First-principles data

Formula  Space group  System  Theory  DOS within ~0.4 eV of E$_F$ [states/eV per atom]  Near-E$_F$ spin polarization [%]  Total magnetic moment per cell [Bohr magnetons]  Highest spin magnetic moment among all atomic sites [Bohr magnetons]
monoclinic FePd$_4$Ni$_3$  C2/m  neutral iron-on-nickel antisite (FeNi) (next to 4 Ni and 8 Pd), 32-atom simulation cell  DFT-PBEsol  1.202  -46.25  27.27  3.133